formula & symmetry & method & mean distance from Pd to its 6 nearest neighbours [Å] & mean distance from Ag to its 6 nearest neighbours [Å] \\
\hline
Sr$_{3}$AgPd$_{2}$Zn$_{3}$Ga$_{3}$ & Cm, monoclinic & r2SCAN & 2.615 & 2.673 \\